DFT results

monoclinic Y$_{4}$Zr$_{3}$O$_{12}$ (space group C2/m) by HSE06 hybrid DFT → calculated band gap 4.79 eV
Na3Ag2AuS3 (space group Cmcm) by r2SCANh → calculated band gap 2.60 eV
Y3Ag3Sb4 (space group I-43d) by HSE06 hybrid DFT → calculated band gap 0.92 eV
Mn3VS4 (space group Pm-3m) by r2SCAN+rVV10 → calculated band gap 1.65 eV
YI3 (space group R-3c) by r2SCAN meta-GGA → calculated band gap 2.92 eV
rhombohedral Lu$_{2}$PtTe$_{2}$ (space group R$\bar{3}$m) by HSE06 hybrid DFT → calculated band gap 0.00 eV
trigonal WMo$_{2}$Se$_{2}$S$_{4}$ (space group P3m1) by HSE06+D3 → calculated band gap 1.23 eV
tetragonal ordered BeTe$_{0.5}$Se$_{0.5}$ (space group P$\bar{4}$m2) by DD-r2SCANH with spin-orbit coupling → calculated band gap 2.81 eV